| Crystal | Space group | Case | Functional | ε∞ used in AMSET |
|---|---|---|---|---|
| Tl2ZnSiTe4 | I-42m | temperature: 600, bands: hse06, carriers: electrons, doping: 19 | perturbation theory (r2SCAN) | 11.1 |
| BiSSbSe3 | Cm | temperature: 600, bands: hse06, carriers: electrons, doping: 19 | perturbation theory (r2SCAN) | 13.8 |
| silver indium aluminum oxide Ag2InAlO4 | P-3m1 | - | perturbation theory (r2SCAN) | 5.2 |
| gallium aluminum antimonide GaAl3Sb4 | P-43m | - | perturbation theory (r2SCAN) | 11.2 |
| magnesium cadmium zinc arsenide MgCd2ZnAs4 | P2_1 | temperature: 600, bands: hse06, carriers: electrons, doping: 19 | perturbation theory (r2SCAN) | 15.1 |
| barium gallium nitride Ba3GaN3 | Pnma | temperature: 900, bands: hse06, carriers: electrons, doping: 19 | perturbation theory (r2SCAN) | 6.4 |
| GeS2Sn | R3m | temperature: 900, bands: hse06, carriers: holes, doping: 19 | perturbation theory (r2SCAN) | 7.0 |
| zinc arsenide ZnAs2 | P4_12_12 | temperature: 600, bands: hse06, carriers: electrons, doping: 19 | perturbation theory (r2SCAN) | 10.7 |